GaP, Cu-for-Ga substitution, net spin 1 μB at charge -1 and 0 μB at charge -2; DD-r2SCAN (remark: from an extrapolated curve; such barriers missed their lab check, and real ones can be far lower); classical capture barrier from the configuration-coordinate curves (hole capture at charge -2): 1.25 eV
cubic Y2O3, Ni-for-Y substitution, on the Y site with 6 O neighbours at a mean 2.28 Å, net spin 2 μB at charge -1 and 1 μB at charge -2, in a metastable form at charge -1; r²SCAN (remark: one vibration describes it poorly; the host also self-traps holes; such values missed their lab check); emission width at 0 K (hole capture at charge -2): 0.45 eV
Mo (space group Im-3m, #229), substitutional Ru-Ru pair on Mo sites, 108-site supercell, 2.95 Å apart, on lattice sites 3.15 Å apart, sharing 4 host neighbours; PBEsol on rescaled r2SCAN geometries (remark: the same calculation in r2SCAN missed its lab check on indium's pairs in Cu and Ag); binding energy (positive if they attract): 0.058 eV
α-Ga2O3 (space group R-3c, #167), B-for-Ga substitution, charge +4, B relaxed off the site, no free-carrier scattering, 1e20 defects/cm³, averaged over directions; PBEsol (partly with r2SCAN force constants) + T-matrix and Boltzmann transport (remark: the same calculation in r2SCAN missed its lab check on dopants that give free carriers; the defect's scattering is probably a little low; rough, as an atom is too loosely held to be harmonic); lattice thermal conductivity at 200 K: 12.1 W/(m K); lattice thermal conductivity at 400 K: 7.26 W/(m K); lattice thermal conductivity at 600 K: 5.37 W/(m K)
OH-functionalized amorphous SiO2 (4.1 groups/nm²), reaction O-H* + O-BF2* → (O)2BF* + HF (later ligand exchange; following O-H* + BF3 → O-BF2* + HF; the grafted B is bonded to one O and one OH of the surface), 1.45 nm² cell; RPBE//r2SCAN+rVV10 (remark: r2SCAN+rVV10 missed its lab check on barriers; one patch of a glass that a learned potential made); activation barrier: 1.17 eV; reverse barrier (from the adsorbed products): 0.62 eV
polar orthorhombic (Pca21) HfO2 with Gd on 6.25% of the cation sites and compensating vacancies on 1.56% of the O sites, (111) film at +2% biaxial strain, one quasi-random Hf30Gd2O63 cell, uniform polarization reversal with oxygen crossing the cation planes, through Pbcm; GGA-PBEsol (remark: the same calculation in r2SCAN+rVV10 missed its lab check; real films switch at far lower fields); intrinsic coercive field from the path's steepest slope (forward): 19.7 MV/cm; intrinsic coercive field from the path's steepest slope (backward): 19.0 MV/cm
m-ZrO2, N interstitial defect, net spin 0 μB at charge +3 and 1 μB at charge +2; r²SCAN (remark: such values missed their lab check); relaxation energy (charge +3, from the geometry of charge +2): 0.99 eV; Huang Rhys factor (charge +3, from the geometry of charge +2): 19; effective phonon energy (charge +3, along the +3/+2 configuration coordinate): 44 meV; relaxation energy (charge +2, from the geometry of charge +3): 1.19 eV; Huang Rhys factor (charge +2, from the geometry of charge +3): 24; effective phonon energy (charge +2, along the +3/+2 configuration coordinate): 45 meV
Si(111), with one OH on each top Si atom, ordered monolayer of the aminosilane C10H17NSi (O-H* + R-SiMe2(NMe2) → O-SiMe2R* + HNMe2, R = phenyl); rev-vdW-DF2 (remark: not checked against measurements; a small difference, which magnifies errors); reaction energy per added molecule (on going from 2.23 to 2.61 per nm², negative if favourable): -0.5 eV
elementary step HCOOH(ad) → HCOO(ad) + H(ad) on acac-modified Ru(10-15) (ligand density 1.8 nm⁻²), 1.69 nm² cell, acac: acetylacetonate; optB88-vdW//rev-vdW-DF2 (remark: the same calculation in rev-vdW-DF2 missed its lab check on clean surfaces' barriers; the barrier may be far too high, as the path may not begin at the reactant's lowest pose; any barrier to entering the layer is left out); energy of the transition state relative to the gas-phase reactant: -1.03 eV
a-InZnO (In:Zn = 1:3), O atom (bonded to 1 In and 3 Zn; 3.21 Å from the defect) at interstitial H (charge -1; as H on metal; nearest metals In at 1.8 Å, Zn at 2.5 Å, Zn at 2.6 Å, Zn at 2.7 Å and Zn at 3.2 Å); r²SCAN (remark: not checked against measurements; a learned potential made the glass; usually not the lowest form at this charge; without the cell's charged background, about 0.2 eV higher per unit of positive charge; with the core hole its sign may differ); initial-state O 1s binding-energy shift (relative to its element's mean in the defect-free film): 0.19 eV; initial-state O 1s binding-energy shift (relative to the same atom without the defect): -0.03 eV
dissociation of adsorbed SiBr3CH3 into adsorbed SiBr2CH3 and adsorbed Br on the Si-terminated (021) surface of ZrSi2 (c < a < b setting); RPBE//rev-vdW-DF2 (remark: the saddle is mainly another motion than the bond's breaking; the reactant is unbound in this method, so this means little); activation barrier from the adsorbed reactant: 0.51 eV
monoclinic HfO2, Sc-N pair (Sc(Hf)–N(O)), charge -1, spin 1/2, on the O site with 4 Hf at a mean 2.20 Å, about C1 symmetry, nucleus: Hf with 6 O at 2.08 to 2.24 Å and 1 N at 2.19 Å, 2.19 Å from the atom with the most spin; HSE (remark: this charge is never the stable one; the isotropic part lacks core polarization); principal ¹⁷⁷Hf hyperfine value (smallest in size): -17.5 MHz; principal ¹⁷⁷Hf hyperfine value (middle in size): -18.1 MHz; principal ¹⁷⁷Hf hyperfine value (largest in size): -20.4 MHz
Si2N2O (space group Cmc21), Fe on Si's site, net spin 5 μB at charge -1 and 4 μB at charge -2; HSE; transition level above valence band (-1/-2): 4.65 eV; transition level below conduction band (-1/-2): 1.95 eV
ordered Hf0.5Zr0.5O2 (space group Pc, #7), C-for-O substitution, on the O site with 2 Hf + 2 Zr neighbours at a mean 2.19 Å, net spin 1 μB at charge -1 and 0 μB at charge -2; r2SCAN + one-dimensional multiphonon theory with HSE06 coupling (remark: one charge is never the lowest (negative U); such values missed their lab check badly, and real capture can be far faster); direct multiphonon capture cross-section at 300 K (electron capture at charge -1): 2e-21 cm²
bare GaN(10-10), ordered monolayer of the sulfonic acid C8H18O3S (R-SO3H → RSO3* + H*, R = octyl, H* on a surface anion); rev-vdW-DF2 (remark: not checked against measurements; a small difference, which magnifies errors); reaction energy per added molecule (on going from 2.43 to 3.04 per nm², negative if favourable): -4.7 eV; reaction energy per added molecule (on going from 3.04 to 4.06 per nm², negative if favourable): -2.9 eV
an O vacancy near the interface of SiO2 on Si(001), 0.1 Å into the Si from interface 1, total charge 0, reaction: Si-Si + HCl → Si-Cl + H-Si; HISS + transition-state theory with a kT/h prefactor (remark: one path at one site in one model; not checked against measurements); log10 of the zero-point-corrected forward rate per second (at 125 °C): -2.8; log10 of the zero-point-corrected forward rate per second (at 400 °C): 3.8; log10 of the zero-point-corrected reverse rate per second (at 125 °C): 0.9; log10 of the zero-point-corrected reverse rate per second (at 400 °C): 6.0
Pt2Al3 (space group P-3m1, #164), free-standing (01-12) slab, 0.21 nm thick,, 3 atomic layers, 300 K, current along [2-1-10]; PBEsol + non-self-consistent spin-orbit coupling on rescaled r2SCAN geometries (remark: not checked against measurements; very sensitive to the Fermi level); ballistic conductance per width: 1.72 G₀/nm; ballistic conductance per cross-sectional area: 0.631 ×10¹⁵ S/m²; ratio to the bulk's ballistic conductance per area: 1.32; ratio to the bulk's conductivity (at the same constant relaxation time): 1.68
Al(C2H5)(acac) adsorbed on Al/Cu-terminated η2-CuAl(001) (axes b < c < a), acac: acetylacetonate; rev-vdW-DF2; shortest bond from adsorbate Al to surface Cu: 2.40 Å; shortest bond from adsorbate Al to surface Al: 2.85 Å; shortest bond from adsorbate C to surface Al: 2.11 Å; shortest bond from adsorbate O to surface Al: 1.88 Å; Al-C bond length within the adsorbate: 1.97 Å; longest C-C bond length within the adsorbate: 1.54 Å
SiC (space group F-43m, #216), in biaxial tension in (111), equal strains in the plane, free along its normal; GGA-PBEsol; mean in-plane true stress (at 24% biaxial strain): 45.7 GPa; mean in-plane true stress (at 26% biaxial strain): 44.8 GPa
the reaction SiH3N(CH3)2* → N(CH3)2* + SiH3* on Sc/Si-terminated ScSi(010) (axes c < a < b); harmonic transition-state theory on r2SCAN+rVV10//rev-vdW-DF2 (remark: the same calculation in rev-vdW-DF2 missed its lab check on barriers; the saddle has no imaginary mode on a rigid slab); log10 of the forward rate constant in s⁻¹ (200 °C): 9.6; log10 of the forward rate constant in s⁻¹ (300 °C): 10.5; log10 of the forward rate constant in s⁻¹ (400 °C): 11.1; log10 of the backward rate constant in s⁻¹ (300 °C, per site at unit coverages): 7.4; log10 of the reaction probability per collision from the gas (300 °C): 0.0
amorphous oxide with a metal composition of In:Ga:Zn = 2:3:1, O atom (bonded to 2 In, 1 Ga and 1 Zn; to 2 In and 1 Zn without the defect; 3.63 Å from the defect) at interstitial H (charge +1; as a hydroxyl; nearest metals Ga at 2.5 Å, Zn at 2.6 Å, Zn at 2.8 Å, In at 2.9 Å and In at 2.9 Å); HSE06 on r2SCAN geometries (remark: such values missed their lab check; a learned potential made the glass; the sign means little, as η is near 1); quadrupole coupling C_Q of ¹⁷O: -1.31 MHz
interstitial H in amorphous InGaZnO4, mean over 4 sites with 1 In + 1 Ga around the site; HSE (remark: a learned potential made the glass; probably too shallow; leaves out levels buried in the valence band); filled Kohn-Sham level of H relative to the conduction band minimum (charge -1): -2.17 eV
N on O's site with added F near the interface of amorphous SiO2 on amorphous InGaZnO4 (model 2), 1.5 Å into the amorphous InGaZnO4 from interface 1; TASK (remark: one site in one model; the glass itself may hold the carrier; the same calculation in HSE06 missed its lab check); transition level above valence band of amorphous InGaZnO4 (-1/-2): 2.36 eV
a-GaZnO (Ga:Zn = 1:1), Ga atom (bonded to 4 O; 3.83 Å from the defect) at an O vacancy holding one H (charge -1; as H on metal; the missing O was bonded to 1 Ga and 3 Zn; nearest metals Zn at 1.7 Å, Ga at 1.7 Å, Zn at 1.8 Å, Zn at 2.1 Å and Zn at 3.7 Å); r²SCAN (remark: such values missed their lab check; a learned potential made the glass; it may ionize in a larger cell; metals trap two of the electrons); quadrupole coupling C_Q of ⁷¹Ga: -17.8 MHz; field-gradient asymmetry η: 0.76